DFT results

formula; case; theory; remark; log10 of an upper bound on the high-pressure rate constant in s⁻¹ at 200 °C; log10 of an upper bound on the high-pressure rate constant in s⁻¹ at 300 °C; log10 of an upper bound on the high-pressure rate constant in s⁻¹ at 400 °C
the gas-phase reaction VI → V + I; -; a collision-limit estimate on ωB97M(2)//PBE0-D3(BJ); "not checked against measurements; a ground state's spin is unsure"; -17.1; -11.6; -7.7
gas-phase reaction CuCl(C2Me2) → CuCl + butyne; C2Me2: 2-butyne, butyne: 2-butyne; a collision-limit estimate on PBE0-D3(BJ); not checked against measurements; -1.9; 1.4; 3.7